## NpCuPO (P4/nmm), (100) surface, 3.7 Å film
r2SCAN results
calculated electronic band gap: 0.00 eV